DFT results

[AMSET without the carriers' screening of phonons (r2SCAN's bands fitted to HSE06's, with spin-orbit coupling)] AgInTe₂ (silver indium telluride) (#122): POP share of the total hole scattering rate at 300 K (pure crystal) = 90 %, p-type power factor anisotropy at 300 K (AMSET, best-axis peak over worst-axis value at the same doping) = 1.1, (S²σ)_max for hole doping along the highest-PF axis (AMSET, T = 300 K) = 9.4 μW/(cm K²), AMSET-predicted p-type electrical conductivity at a carrier density of 10¹⁹ cm⁻³ and T = 300 K = 105 S/cm, μh (p = 10¹⁹ cm⁻³, 300 K, AMSET) = 66 cm² V⁻¹ s⁻¹
[DFT (r2SCAN)] Ti₂CaO₅ (#63), temperature: 300, carriers: holes, doping: 19: POP share of the total hole scattering rate at 300 K (pure crystal) = 85 %, polar optical phonon scattering rate of holes in the pure crystal at 300 K = 35.4 per ps, deformation potential E_def of the valence band = 4.3 eV, ε∞ used in AMSET = 5.1, static dielectric constant εs (AMSET input) = 38.4